Computed values

Compound; System; Method; Remark; Ground-state partial charge on Ag from Bader analysis [e]; Bader charge of Ag with the core hole (hole charge included) [e]
bare Ag(111); "surface Ag atom (bonded to 9 Ag, and to C of the adsorbate; 0.2 Å above the adsorbate-free surface's top heavy atom) beside the adsorbed product of the step AlMe3 → AlMe2* + Me*, coverage 0.87 per nm²"; r2SCAN on r2SCAN+rVV10 geometries; the product may have lower forms; 0.07; 0.51